Computed values

transition-state theory on ωB97M-V//r2SCAN+rVV10 run on amorphous HfO2 with 6.7 OH per nm², reaction O-H* + HfCpCl3 → O-HfCl3* + CpH (HfCpCl3 = trichloro(cyclopentadienyl)hafnium) at a full inhibitor layer of acetylacetone (enol) (bound by Hacac + OH* → C5H7O2* + H2O; 3.3 per nm²), 1.19 nm² cell, gas at 10 Pa (remark: not checked against measurements; a surface atom is drawn up, over an unknown barrier; an unconfirmed saddle; one patch of a glass that a learned potential made; with estimated vibrations) finished: log10 of the net rate per site in s⁻¹ at 150 °C, ignoring competing reactions = -21.8, log10 of the net rate per site in s⁻¹ at 250 °C, ignoring competing reactions = -18.0, log10 of the net rate per site in s⁻¹ at 350 °C, ignoring competing reactions = -15.4
r2SCAN+rVV10 run on clean TiN(100) surface, reaction C4H10O3P* + H2O → BuPO3H2 + OH* at a full inhibitor layer of butylphosphonic acid (bound by BuPO3H2 → PC4H10O3* + ½ H2; 5.6 per nm²), surface cell area 1.78 nm² (remark: this method missed its lab check on layers' densities and losses; a higher saddle may lie on the way) finished: transition-state level, with the zero of energy at the separated reactants = 1.50 eV